First-principles data

| formula | system | theory | remark | initial-state contribution to the O 1s binding energy shift from the average over O atoms in the defect-free film [eV] | ΔE_B(O 1s, initial state) with respect to the same site in the defect-free cell [eV] |
|---|---|---|---|---|---|
| amorphous InGaZnO4 of low density (4.75 g/cm³) | O atom (bonded to 2 In and 1 Ga; 2.75 Å from the defect) at interstitial H (charge -1; as H on metal; nearest metals In at 1.8 Å, Ga at 2.7 Å, Zn at 2.8 Å, Ga at 3.1 Å and In at 3.3 Å) | DFT (r2SCAN) | not checked against measurements; a learned potential made the glass; usually not the lowest form at this charge; without the cell's charged background, about 0.2 eV higher per unit of positive charge; with the core hole its sign may differ | 0.24 | -0.54 |